r2SCAN+rVV10//rev-vdW-DF2 predicts that the reaction Ni(CH2CHCH2)(Cp)* → Ni(CH2CHCH2)* + (Cp)* on Ni/Si-terminated NiSi(111) precovered with 3.5 CH3 per nm² (1.16 nm² cell) (remark: the same calculation in rev-vdW-DF2 missed its lab check on clean surfaces' barriers; the barrier may be far too high, as the path may not begin at the reactant's lowest pose; the layer rearranges into a higher form than its reference, and a lower one may exist) has an apparent activation energy relative to the gas-phase reactant of -0.56 eV.

optB88-vdW//rev-vdW-DF2 predicts that N$_{2}$H$_{4}$(ad) → 2 NH$_{2}$(ad) on Mo(321) ((CH$_{3}$)$_{3}$CN precoverage: 3.0 nm⁻²) (lateral cell area: 1.67 nm²) (remark: the same calculation in rev-vdW-DF2 missed its lab check on clean surfaces' barriers; the layer has a lower arrangement that the search missed; the layer rearranges into a higher form than its reference, and a lower one may exist; the search may have missed a lower arrangement of the layer; any barrier to entering the layer is left out) has an apparent activation energy relative to the gas-phase reactant of -1.47 eV.

optB88-vdW//rev-vdW-DF2 predicts that the reaction Ru(C6H6)(chd)* → Ru(cyclo[CH2CHCHCHCHCH])(C6H6)* + H* on Ru(10-15) precovered with 1.2 chd per nm² (1.69 nm² cell, chd: 1,3-cyclohexadiene) (remark: the same calculation in rev-vdW-DF2 missed its lab check on clean surfaces' barriers; DFT didn't follow the whole path) has an apparent activation energy relative to the gas-phase reactant of -2.71 eV.

RPBE//rev-vdW-DF2 gives the dissociation AlH(CH$_{3}$)$_{2}$* → Al(CH$_{3}$)$_{2}$* + H* on the mixed Al/Ni-terminated NiAl(110) surface precovered with 2.4 dmap per nm² (1.64 nm² cell, dmap: 1-dimethylamino-2-propoxide) (remark: the layer has a lower arrangement that the search missed; any barrier to entering the layer is left out; only an estimate, as no saddle converged) an apparent activation energy relative to the gas-phase reactant of -0.43 eV.

r2SCAN+rVV10//rev-vdW-DF2 predicts that the reaction AlH(CH3)2* → Al(CH3)2* + H* on Al/Co-terminated CoAl(110) precovered with 14.3 Al per nm² (0.91 nm² cell) (remark: the same calculation in rev-vdW-DF2 missed its lab check on clean surfaces' barriers; the slab's lower magnetic state isn't used) has an apparent activation energy relative to the gas-phase reactant of -1.69 eV and an E$_{TS}$(covered) − E$_{TS}$(clean), both relative to the gas phase of 1.13 eV.

r2SCAN+rVV10//rev-vdW-DF2 gives the reaction Ru(C6H6)(chd)* → Ru(cyclo[CCHCHCHCHCH])(chd)* + H* on Al-terminated RuAl(100) precovered with 22.3 Ru per nm² (1.61 nm² cell, chd: 1,3-cyclohexadiene) (remark: the same calculation in rev-vdW-DF2 missed its lab check on clean surfaces' barriers; the barrier may be far too high, as the path may not begin at the reactant's lowest pose; the program warned about an electronic state; the search may have missed a lower arrangement of the layer; a lower path, on which other bonds change too, may exist; the barrier may be too low, as DFT didn't follow the whole path) an apparent activation energy relative to the gas-phase reactant of -5.49 eV.

optB88-vdW//rev-vdW-DF2 predicts that the reaction SiHCl3* → SiHCl2* + Cl* on Si-terminated TaSi2(10-12) precovered with 15.7 F per nm² (1.53 nm² cell) (remark: the same calculation in rev-vdW-DF2 missed its lab check on clean surfaces' barriers; the layer has a lower arrangement that the search missed; the surface itself rearranges; counts from the reactant's rearranged layer; the top may be too high, as its layer is in a higher form than the reactant's; the search may have missed a lower arrangement of the layer; may include a further rebuilding of the surface; further bonds break past the saddle) has an apparent activation energy relative to the gas-phase reactant of 2.06 eV.

r2SCAN+rVV10//rev-vdW-DF2 predicts that CH$_{3}$CH(CH$_{3}$)OH* → CH$_{3}$CH(CH$_{3}$)O* + H* on Rh(111) at an hfac precoverage of 1.3 nm⁻² (1.57 nm² cell, hfac: hexafluoroacetylacetonate) (remark: the same calculation in rev-vdW-DF2 missed its lab check on clean surfaces' barriers; the barrier may be too high, as the path starts above the reactants' lowest state; any barrier to entering the layer is left out; the slab's lower magnetic state isn't used) has an apparent activation energy relative to the gas-phase reactant of -0.35 eV.

RPBE//rev-vdW-DF2 gives the reaction Co(iPr-amd)2* → Co(iPr-amd)* + iPr-amd* on Si-terminated CoSi2(111) precovered with 5.4 Cl per nm² (1.49 nm² cell, iPr-amd: N,N'-diisopropylacetamidinate) (remark: a lower path may have been missed; may be bound too weakly, as this method favours another spin) an apparent activation energy relative to the gas-phase reactant of 3.05 eV.

RPBE//rev-vdW-DF2 gives Ni(PF$_{3}$)$_{4}$(a) → Ni(PF$_{3}$)$_{3}$(a) + PF$_{3}$(a) at the Al-terminated Ni$_{2}$Al$_{3}$(10$\bar{1}$1) surface (remark: only an estimate, as no saddle converged) an apparent activation energy relative to the gas-phase reactant of 1.66 eV.

r2SCAN+rVV10//rev-vdW-DF2 predicts that SiH$_{3}$CH$_{3}$(ads) → CH$_{3}$(ads) + SiH$_{3}$(ads) on Si-terminated MoSi$_{2}$(112) (tetragonal phase) precovered with 4.0×10¹⁴ PF$_{3}$ per cm² (lateral cell area: 1.24 nm²) (remark: the same calculation in rev-vdW-DF2 missed its lab check on clean surfaces' barriers; the layer has a lower arrangement that the search missed; counts from the reactant's rearranged layer; the top may be too high, as its layer is in a higher form than the reactant's; the search may have missed a lower arrangement of the layer; only an estimate, as no saddle converged) has an apparent activation energy relative to the gas-phase reactant of 1.82 eV.

rev-vdW-DF2 gives the reaction Ir(C2H4)2(Cp)* → Ir(cyclo[CCHCHCHCH])(C2H4)2* + H* on Ir(111) precovered with 5.6 NH per nm² (lateral cell area: 1.61 nm²) (remark: this method missed its lab check on clean surfaces' barriers; counts from the reactant's rearranged layer; the search may have missed a lower arrangement of the layer) an apparent activation energy relative to the gas-phase reactant of -0.27 eV.

RPBE//rev-vdW-DF2 gives cleavage of Si$_{2}$H$_{6}$* into SiH$_{3}$SiH$_{2}$* + H* on a NbSi$_{2}$(10$\bar{1}$2) slab terminated by Si and pre-covered by 7.8 CH$_{3}$ per nm² (lateral cell area: 1.53 nm²) (remark: the surface itself rearranges; the layer rearranges into a higher form than its reference, and a lower one may exist; may include a further rebuilding of the surface; any barrier to entering the layer is left out; only an estimate, as no saddle converged) an apparent activation energy relative to the gas-phase reactant of 1.07 eV.

r2SCAN+rVV10//rev-vdW-DF2 gives the elementary step WCl$_{5}$* → WCl$_{4}$* + Cl* on the Si termination of tetragonal WSi$_{2}$(112) at 5.6 nm⁻² I precoverage (lateral cell area: 1.24 nm²) (remark: the same calculation in rev-vdW-DF2 missed its lab check on clean surfaces' barriers; the layer has a lower arrangement that the search missed; the surface itself rearranges; the layer rearranges into a higher form than its reference, and a lower one may exist; may include a further rebuilding of the surface; any barrier to entering the layer is left out) an apparent activation energy relative to the gas-phase reactant of -0.45 eV.

r2SCAN+rVV10//rev-vdW-DF2 gives the loss of one I atom from adsorbed SiH$_{2}$I$_{2}$ to the Si/Ti-terminated Ti$_{5}$Si$_{3}$(0001) surface, leaving SiH$_{2}$I* and I* (remark: the same calculation in rev-vdW-DF2 missed its lab check; run without spin, with rev-vdW-DF2's change with spin added; the program warned about an electronic state; it probably has a faster way to split) an apparent activation energy relative to the gas-phase reactant of -2.89 eV.

RPBE//rev-vdW-DF2 gives the reaction SiH2F2* → SiH2F* + F* on Si-terminated ZrSi2(021) (axes c < a < b) (remark: DFT didn't follow the whole path) an apparent activation energy relative to the gas-phase reactant of 0.78 eV.